- CrRbS2O8 in P-3, No. 147: PBEsol+U largest spin moment on one atom 2.893 μB